Calculated properties

Ni2ZnO4 in I41/a
functional: r2SCAN+U
mean phonon frequency (Zn): 188 cm-1
mean phonon frequency (Ni): 309 cm-1
mean phonon frequency (O): 469 cm-1

InZnAsTe in R3m, T/K = 600
functional: r2SCAN+rVV10
frequency below which heat is carried (50%): 33 cm-1
frequency below which heat is carried (90%): 81 cm-1

Cs2GeSe4 in C2/m
functional: r2SCAN+rVV10
remark: without LO-TO splitting
highest zone-center phonon frequency: 330 cm-1

Fe2Sr2LiN3 in C2/c
functional: r²SCAN
remark: without LO-TO splitting
highest zone-center phonon frequency: 655 cm-1